DFT results

Task: estimate the rigid-ion Morse (force field) result for the (100) surface of Li2CaSiO4 (I-42m) (7.6 Å film).
Answer: surface energy per unit area 1.26 J/m²

Task: estimate the LDA result for the (1 1 0) zinc-blende aluminum arsenide surface (F-43m) (8.1 Å thick film).
Answer: surface energy per unit area 0.89 J/m²

Task: estimate the PBE result for the (11-20) AlAsBiGa surface (R3m) (10.8 Å thick film).
Answer: surface energy per unit area 0.35 J/m²

Q: What does MACE-MPA-0 (machine-learned potential) give for the (11-20) surface of TiAlO3 (R3c) (4.9 Å film)?
A: The surface energy per unit area is 1.10 J/m².